Simulation summary

Task: estimate the r²SCAN + Boltzmann transport with a constant mean free path result for NaCl-type YSe (after r2SCAN structural relaxation) (remark: not checked against measurements; the lattice has imaginary phonons at 295 K in one or more functionals).
Answer: relative resistivity change in a transverse magnetic field (orbital effect, averaged over three axes, B times mean free path of 100 T nm) 0.69 %, relative resistivity change in a transverse magnetic field (orbital effect, averaged over three axes, B times mean free path of 1000 T nm) 12 %, orbital Δρ$_{∥}$/ρ$_{0}$ averaged over three axes at Bℓ = 100 T·nm 0.33 % and orbital Δρ$_{∥}$/ρ$_{0}$ averaged over three axes at Bℓ = 1000 T·nm 2.8 %